Crystal, Symmetry, Case, Functional, Remark, Result
"In-Ga-Zn oxide (amorphous, 2:1:3 metal atomic ratio)", -, "O atom (bonded to 2 In and 2 Ga; 3.65 Å from the defect) at interstitial H (charge -1; as a hydroxyl; nearest metals Zn at 2.3 Å, In at 2.5 Å, Zn at 2.6 Å, In at 2.8 Å and In at 2.8 Å)", HSE06 on r2SCAN geometries, "such values missed their lab check; a learned potential made the glass; it may ionize in a larger cell; metals trap two of the electrons, and in HSE06 such forms are almost never as stable as charge +1", quadrupole coupling C_Q of ¹⁷O 2.65 MHz
O interstitial close to the Ge(001)/GeO2 interface, -, "7.6 Å into the Ge from interface 1, bonded to 2 Ge at charge 0, Fermi level at the VBM of Ge, against O2 molecules", HSE06, one site in one model; not converged with the cell's size; not checked against measurements, formation energy (charge 0) -1.37 eV
gas-phase ion-pair formation e⁻ + TiCl3(Me-amd) → TiCl2(Me-amd)⁺ + Cl⁻ + e⁻, -, "Me-amd: N,N'-dimethylacetamidinato", ωB97M-V//ωB97X-D3(BJ), not checked against measurements, thermochemical threshold energy at 0 K 6.59 eV
α-alumina, -, "N-vacancy pair (N_O–V_O), overall spin moment 1 μB when the defect charge is +2, 0 μB when it is +1, metastable arrangement when it is +1", HSE06, -, mass-weighted displacement ΔQ between the charge states (+2/+1) 1.64 amu^½ Å; largest displacement of an atom between the charge states (+2/+1) 0.15 Å
non-crystalline In-Zn oxide of metal composition In:Zn = 1:5, -, "Zn atom (with a share of the trapped electrons; neighbours O at 2.00, 2.08 and 2.18 Å; nearest metal Zn at 2.53 Å; 1.83 Å from the defect) at an O vacancy holding one H (charge -1; as H on metal; the missing O was bonded to 4 Zn; nearest metals Zn at 1.7 Å, Zn at 1.8 Å, Zn at 1.9 Å, Zn at 2.1 Å and Zn at 3.2 Å)", LAK on r2SCAN geometries, "such values missed their lab check; a learned potential made the glass; it may ionize in a larger cell; metals trap two of the electrons, and in HSE06 such forms are almost never as stable as charge +1; the sign means little, as η is near 1", quadrupole coupling C_Q of ⁶⁷Zn -15.8 MHz; field-gradient asymmetry η 0.90
initially clean MgO(100) with 11.4 adsorbed HBr molecules per nm², -, "removal of one surface atom as H2O(g), 1.41 nm² surface cell", RPBE//r2SCAN+rVV10, "not checked against measurements; a rebuilt layer, which a real surface needn't reach; an upper bound", "removal energy (at the easiest site found, with any ligands taken from the surface) 0.07 eV"
fluorinated m-HfO2(-111) with 18.3 F/nm², -, "reaction Hf* + 4 F* + 4 SiH4(g) → Hf vacancy + HfH4(g) + 4 SiH3F(g) at a top Hf atom (originally bonded to 6 F; already out on the surface, 6.3 Å from its lattice site), 1.31 nm² supercell with the surface rebuilt", rev-vdW-DF2//r2SCAN+rVV10, "r2SCAN+rVV10 missed its lab check on which materials etch; the last uptake includes an O atom's return to its site; the surface has many rebuilt forms, and lower ones may exist; the surface is metastable, as it has a lower form", overall reaction energy per atom removed 7.03 eV
(101) surface of α-cristobalite SiO2 with 4.9 Q³ silanols/nm², -, "band of the umbrella of CH3 bonded to Si (3 modes per cell) at the reacting site before the step O-SiMe3* + ZrCp(NMe2)3 → O-Zr(C5H5)(NMe2)2* + SiMe3(NMe2) (earlier: SiMe3(NMe2) binds at O-H and loses NMe2 as HNMe2), cell area 1.6 nm²", PBEsol, not checked against measurements, "infrared intensity (per cell, field normal to the surface) 21 km/mol"
H-terminated Si(100)-(2×1) (one H per dimer atom), -, "band of the wag of H bonded to two B (mixed with the motion of the slab's own bonds; Si-B stretch of BH bonded to B and Si; the lower in wavenumber of 2 such; one mode per cell) at the reacting site after the step Si-H* + B2H6 → Si-B2H5* + H2, cell area 1.2 nm²", PBEsol, the product may have lower forms, harmonic wavenumber 456 cm-1
"GaN(10-10), with one OH on each top Ga and one H on each top N, after adsorbing 8.1 HCl per nm²", -, 0.99 nm² cell, RPBE//r2SCAN+rVV10, "a rebuilt layer, which a real surface needn't reach", shift of the vacuum level from the unmodified surface (against the potential deep in the slab) 1.79 eV
zinc blende ZnS, -, C substituting for S, HSE06, a charge may not be stable; the host's gap may be too narrow, transition level above valence band (+4/+3) 0.08 eV; transition level below conduction band (+4/+3) 3.30 eV; transition level above valence band (0/-1) 1.03 eV; transition level below conduction band (0/-1) 2.35 eV
amorphous In-Zn oxide (In:Zn = 1:2), -, "In atom (bonded to 6 O; 3.08 Å from the defect) at interstitial H (charge -1; as H on metal; nearest metals Zn at 1.6 Å, In at 2.2 Å, Zn at 2.4 Å, In at 3.1 Å and Zn at 3.1 Å)", HSE06 on r2SCAN geometries, "such values missed their lab check, which had only other elements; a learned potential made the glass; usually not the lowest form at this charge", quadrupole coupling C_Q of ¹¹⁵In 204 MHz
aluminum nitride, -, "C-Ge pair (C_N–Ge_Al), q = -2", r2SCAN, -, Bader charge of Al (mean over 2 atoms 3.7 Å from the defect's centre) 2.41 e; Bader charge of N (one atom 4.9 Å from the defect's centre) -2.41 e; Bader charge of N (mean over 2 atoms 5.3 Å from the defect's centre) -2.41 e
orthorhombic disilicon dinitride oxide, No. 36, "B interstitial defect, in the lowest-energy configuration along its migration path", r2SCAN, a rival form or path lies close; not checked against measurements, "lowest principal value of the elastic dipole (positive if it expands the crystal) (charge +3, Fermi level at the valence band top) -20.0 eV; middle principal value of the elastic dipole (positive if it expands the crystal) (charge +3, Fermi level at the valence band top) -2.4 eV; highest principal value of the elastic dipole (positive if it expands the crystal) (charge +3, Fermi level at the valence band top) 0.3 eV"
aminated monoclinic-phase HfO2(001) surface with 3.8 nm⁻² bridging NH2 plus 3.8 nm⁻² bridging OH, -, "band of the symmetric N-H stretch of weakly hydrogen-bonded NH2 bonded to two Hf (one mode per cell) at the reacting site after the step N-H* + MoO2Cl2 → N-MoO2Cl* + HCl, cell area 1.1 nm²", rev-vdW-DF2, not checked against measurements; the product may have lower forms, "infrared intensity (per cell, field normal to the surface) 8.7 km/mol"
AlI2* → AlI* + I* on the Al-terminated NiAl(100) surface, -, -, rev-vdW-DF2, this method puts whole depositions too far uphill; an adsorbate has partly split, reaction energy (each species adsorbed separately) -0.54 eV
non-crystalline In-Ga oxide of metal composition In:Ga = 1:2, -, "Ga atom (bonded to 4 O at 1.86 to 1.92 Å), quenched, defect-free, sample ID 3", LAK on r2SCAN geometries, such values missed their lab check; a learned potential made the glass, quadrupole coupling C_Q of ⁷¹Ga -11.0 MHz
reaction Cu(Me-amd)* → Cu* + Me-amd* on Al-terminated θ-CuAl2(001) precovered with 16.4 H per nm², -, "1.46 nm² cell, Me-amd: N,N'-dimethylacetamidinate", RPBE//rev-vdW-DF2, "the surface itself rearranges; the layer rearranges into a higher form than its reference, and a lower one may exist; an adsorbed state may be short-lived; it may split as it lands; the saddle has no imaginary mode on a rigid slab; the search may have missed a lower arrangement of the layer; may include a further rebuilding of the surface", activation barrier from the adsorbed reactant 0.20 eV
non-crystalline Ga-Zn oxide of metal composition Ga:Zn = 5:1, -, "O atom (neighbours Ga at 1.83 Å (which has 4 O), Ga at 1.96 Å (5 O), Ga at 1.97 Å (5 O)), melt-quench model no. 7, without defects, 1 eV smearing, energy calibration from the experimental ZnO peak position", LAK with a full core hole on r2SCAN geometries, such values missed their lab check; a learned potential made the glass, onset of the O K-edge absorption (where the cross-section reaches 0.25 Mb) 532.04 eV; centroid of the O K-edge absorption (over 528 to 548 eV) 539.06 eV; peak energy of the O K-edge absorption (1st of 2 peaks) 533.9 eV; peak energy of the O K-edge absorption (2nd of 2 peaks) 541.2 eV
zinc oxide, -, "Ag-N pair (Ag_Zn–N_O), charge +2, spin 1, about Cs symmetry, nucleus: O with 4 Zn at 1.91 to 2.06 Å, 4.68 Å from the atom with the most spin", DD-PBE0 on HSE06 geometries, -, isotropic ¹⁷O hyperfine coupling a 2.40 MHz; axial ¹⁷O hyperfine coupling b (A∥ = a + 2b) 0.73 MHz; net spin on the atom (in its Voronoi cell) -0.008 electrons
cubic Al4Sb3As, No. 215, "Pd substituting for Al, ordered alloy", r2SCAN+rVV10 with HSE06 band edges, "spin-orbit coupling matters here, and is left out; less sure for a partly filled d or f shell", transition level above valence band (+1/0) 0.34 eV; transition level below conduction band (+1/0) 1.08 eV; transition level above valence band (0/-1) 0.73 eV; transition level below conduction band (0/-1) 0.69 eV
non-crystalline In-Zn oxide of metal composition In:Zn = 2:1, -, "O atom (bonded to 1 In and 2 Zn; 2.89 Å from the defect) at an O vacancy holding one H (charge +1; as H on metal; the missing O was bonded to 3 In and 1 Zn; nearest metals In at 2.1 Å, Zn at 2.4 Å, In at 2.6 Å, In at 2.7 Å and In at 3.0 Å)", HSE06 on r2SCAN geometries, such values missed their lab check; a learned potential made the glass; includes a lasting rearrangement of the glass, quadrupole coupling C_Q of ¹⁷O 2.33 MHz
an extra F atom in amorphous Al60Ti40, -, "mean over cells, without zero-point energy", r2SCAN, not checked against measurements; the chain of hops may not join up in DFT; for H in metallic glasses such barriers are mostly above the measured ones; a learned potential made the glass, "activation energy of permeation (per atom, from F2 gas) -2.21 eV; activation energy of diffusion 1.55 eV"
CH3NCH2* fragmentation step giving CH3N* + CH2* on a CoSi2(110) slab with an Co/Si mixed termination, -, -, harmonic transition-state theory on rev-vdW-DF2, this method missed its lab check on barriers, "log10 of the forward rate constant in s⁻¹ (200 °C) 4.8; log10 of the forward rate constant in s⁻¹ (300 °C) 6.2; log10 of the forward rate constant in s⁻¹ (400 °C) 7.3; log10 of the backward rate constant in s⁻¹ (300 °C, per site at unit coverages) -1.3; log10 of the reaction probability per collision from the gas (300 °C) 0.0"
"m-ZrO2 (010) slab in vacuum (P21/c, 5 cation layers)", -, zero adsorbate coverage, r2SCAN+rVV10, not checked against measurements, "mean cation Bader charge in cation layer 1 (counted from the surface, mean of both faces) 2.62 e; mean cation Bader charge in cation layer 2 (counted from the surface, mean of both faces) 2.66 e; mean cation Bader charge in cation layer 3 (counted from the surface, mean of both faces) 2.67 e"
InP (space group F-43m) doped with Hg to 1.2×10²¹ cm⁻³ (6.25% substitution of In), -, "without spin-orbit coupling, r2SCAN+rVV10 cell size and shape kept as before doping, periodically spaced neutral dopants", TASK on r2SCAN geometries, the same calculation in HSE06 missed its lab check, computed change in the band gap (undoped host with as many holes in jellium) 0.029 eV; rise of the absorption edge (undoped host with as many holes in jellium) 0.529 eV; optical effective mass (undoped host with as many holes in jellium) 0.526 m_e; unscreened plasma energy (undoped host with as many holes in jellium) 1.79 eV
outward diffusion of F at the Ru/Si-terminated CsCl-type RuSi(110) surface, -, "the most weakly bound atom of an adsorbed layer of 5.5 F atoms/nm² (4 per cell), with the others left on the surface, from its most stable site 2.15 to 4.3 Å deep to that on the surface", rev-vdW-DF2, "not checked against measurements; a host atom moved far off its site; metastable, as a structure with a displaced host atom lies lower; a lower route may have been missed; the saddle leads to a state with a displaced host atom; the saddle leads to a state with another adatom moved; not the effective barrier, as the route passes a lower minimum that would trap the atom", energy of the saddle point relative to the starting site (without zero-point energy) 0.26 eV
elementary step NH3(ads) + I(ads) → NH2(ads) + HI(ads) on D023-ZrAl3(110) (Al termination), -, -, rev-vdW-DF2, this method missed its lab check, activation barrier from the separately adsorbed reactants 1.92 eV
V_O near the HfO2/Ge(001) interface, -, "0.4 Å into the amorphous HfO2 from interface 1, the upper (001) face of Ge against HfO2, at a site bonded to 2 Ge + 1 Hf", TASK, one site in one model; one charge is only metastable; a nearby site is lower; a lower state of another sort isn't counted; includes a wider rearrangement of the stack; a lower structure may be missing; a broken-symmetry spin state; the same calculation in HSE06 missed its lab check, transition level above valence band of Ge (+2/0) -0.40 eV
bare InP(110), -, "F atom (bonded to 2 In of the surface; one of 2 alike) of reacted ClF3 (split into Cl (on In and P), 2 × F (on In) and F (on P)), coverage 0.68 per nm²", HSE06 ΔSCF on r2SCAN+rVV10 geometries, "its lab check passed, but had no case like this; other products may be lower", "core-level F 1s binding energy (from the vacuum level of the adsorbate-free surface, calibrated to one measured line) 688.86 eV"
cuprite (cuprous oxide), -, "Cl substituting for O, overall spin moment 1 μB when the defect charge is 0, 0 μB when it is -1, metastable arrangement when it is 0", r2SCAN + one-dimensional multiphonon theory with HSE06 coupling, "it has rearranged away from the named sites; one charge is never the lowest (negative U); from an extrapolated curve; other routes probably dominate; such values missed their lab check badly, and real capture can be far faster", direct multiphonon capture cross-section at 300 K (hole capture at charge -1) 7.1e-15 cm²
Al6Re, Cmcm, interstitial Re, RPBE + transition-state theory with r2SCAN vibrations, the same calculation in r2SCAN missed its lab check on diffusion in compounds; a lower path may exist, log10 of the defect's own diffusion coefficient in cm²/s at 300 °C (along b) -14.7